- MgSnN$_{2}$ [Pna2$_{1}$, #33]: r²SCAN density 5.10 g/cm³, energy above competing phases -111 meV/atom, cohesive energy 4.14 eV/atom
- YThO$_{2}$N [P3m1, #156]: r²SCAN density 8.18 g/cm³, energy above competing phases 156 meV/atom, cohesive energy 7.25 eV/atom
- Ni$_{2}$Pd$_{3}$ [C2/m, #12]: r²SCAN density 10.78 g/cm³, energy above competing phases 43 meV/atom, cohesive energy 4.30 eV/atom, states at Fermi level 0.75 per eV per atom
- B$_{2}$O$_{3}$ [Cmcm, #63]: r²SCAN density 2.32 g/cm³, energy above competing phases 35 meV/atom, cohesive energy 6.69 eV/atom [experiment: B2O3 (amorphous): density = 1.81 g/cm³ (298 K); B2O3 (phase not stated): cohesive energy = 3145.7 kJ/mol (298.15 K, enthalpy of atomisation at 298 K)]
- ZrBeC [P6$_{3}$/mmc, #194]: r²SCAN density 5.99 g/cm³, energy above competing phases 71 meV/atom, cohesive energy 6.34 eV/atom, states at Fermi level 0.11 per eV per atom
- CuMnCrO4 [P4122]: r²SCAN+U density 5.41 g/cm³, energy above competing phases 14 meV/atom
- Si$_{6}$As$_{8}$Se$_{3}$ [P31m, #157]: r²SCAN+D4 density 4.05 g/cm³, energy above competing phases 49 meV/atom
- CdGaAsS [Pmm2]: r²SCAN density 5.01 g/cm³, energy above competing phases 19 meV/atom, cohesive energy 3.05 eV/atom
- Y$_{4}$ZnS$_{3}$ [I4/mmm, #139]: r²SCAN density 4.86 g/cm³, energy above competing phases 11 meV/atom, cohesive energy 5.15 eV/atom, states at Fermi level 0.31 per eV per atom
- Sc$_{3}$GeSe$_{2}$ [Immm, #71]: r²SCAN density 4.90 g/cm³, energy above competing phases -19 meV/atom, cohesive energy 5.11 eV/atom, states at Fermi level 0.31 per eV per atom
- GaGe$_{3}$Si$_{4}$ [Pmm2, #25]: r²SCAN density 3.88 g/cm³, energy above competing phases 52 meV/atom, cohesive energy 4.09 eV/atom, states at Fermi level 0.22 per eV per atom
- Mg4RhCu [P4/mcc]: r²SCAN density 3.99 g/cm³, energy above competing phases 68 meV/atom, cohesive energy 2.91 eV/atom, states at Fermi level 0.29 per eV per atom
- Al$_{2}$S$_{3}$ [Cc, #9]: r²SCAN density 2.29 g/cm³, cohesive energy 4.45 eV/atom [experiment: Al2S3 (P61): cohesive energy = 4.59 eV per atom (heats of formation); Al2S3 (β, disordered-vacancy wurtzite type, P63mc): density = 2.495 g/cm³]
- Li$_{3}$CdGeP$_{3}$ [Cc, #9]: r²SCAN density 3.35 g/cm³, energy above competing phases 34 meV/atom, cohesive energy 2.98 eV/atom
- TiNb$_{4}$BeZn$_{2}$ [I4/mcm, #140]: PBEsol density 7.59 g/cm³, energy above competing phases 52 meV/atom, states at Fermi level 0.92 per eV per atom
- Rb2AgTaSe4 [Fddd]: r²SCAN+rVV10 density 5.08 g/cm³, energy above competing phases -12 meV/atom, cohesive energy 4.08 eV/atom
- LiRu$_{2}$Os$_{3}$B$_{9}$ [P$\bar{6}$2m, #189]: r²SCAN density 10.07 g/cm³, energy above competing phases 184 meV/atom, cohesive energy 6.40 eV/atom, states at Fermi level 0.25 per eV per atom
- Pm$_{2}$Si$_{2}$O$_{7}$ [P2$_{1}$/c, #14]: r²SCAN density 5.07 g/cm³, energy above competing phases -26 meV/atom
- Zr$_{10}$Co$_{9}$CuSn$_{2}$Bi$_{8}$ [P$\bar{4}$, #81]: r²SCAN density 9.60 g/cm³, cohesive energy 4.70 eV/atom
- Mg$_{3}$InO$_{4}$ [Pm$\bar{3}$m, #221]: r²SCAN density 4.69 g/cm³, energy above competing phases 349 meV/atom, cohesive energy 4.63 eV/atom, states at Fermi level 0.10 per eV per atom
- Si$_{2}$O$_{3}$ [R$\bar{3}$c, #167]: r²SCAN density 2.27 g/cm³, energy above competing phases 133 meV/atom, cohesive energy 6.16 eV/atom
- NaLiIn$_{2}$Se$_{2}$S$_{2}$ [P$\bar{3}$m1, #164]: r²SCAN+rVV10 density 4.72 g/cm³, cohesive energy 3.48 eV/atom
- Y$_{4}$Al$_{2}$O [I4/mmm, #139]: r²SCAN density 4.19 g/cm³, energy above competing phases 81 meV/atom, cohesive energy 4.91 eV/atom, states at Fermi level 0.33 per eV per atom
- Zr$_{3}$Nb$_{2}$Sn$_{3}$ [P6$_{3}$/mcm, #193]: r²SCAN density 7.93 g/cm³, cohesive energy 5.47 eV/atom, states at Fermi level 0.665 per eV per atom
- TaNbSiTe$_{4}$ [P2$_{1}$/c, #14]: r²SCAN+rVV10 density 7.47 g/cm³, energy above competing phases -1 meV/atom, cohesive energy 4.79 eV/atom
- Pd6Au2O9 [P-1]: r²SCAN density 8.75 g/cm³, cohesive energy 3.77 eV/atom, states at Fermi level 0.105 per eV per atom
- Ag$_{3}$AsSe$_{4}$ [Pmn2$_{1}$, #31]: r²SCAN+rVV10 density 6.02 g/cm³, energy above competing phases 39 meV/atom, cohesive energy 3.00 eV/atom
- Ag$_{2}$Hg$_{2}$GaAsSe$_{6}$ [Cm, #8]: r²SCAN density 6.53 g/cm³, cohesive energy 2.58 eV/atom
- RaPrCuS$_{3}$ [Pnma, #62]: r²SCAN+rVV10 density 6.08 g/cm³, energy above competing phases 33 meV/atom
- WPtGa$_{4}$ [F222, #22]: r²SCAN density 12.08 g/cm³, energy above competing phases 129 meV/atom, cohesive energy 4.39 eV/atom
- Ti3CdN [Pm-3m], no spin: r²SCAN density 6.20 g/cm³, cohesive energy 4.88 eV/atom, states at Fermi level 0.796 per eV per atom
- Lu$_{5}$Y$_{5}$Pt$_{8}$Cu$_{2}$Sn$_{2}$Sb$_{8}$ [I$\bar{4}$, #82]: r²SCAN density 10.13 g/cm³, energy above competing phases 19 meV/atom, cohesive energy 5.28 eV/atom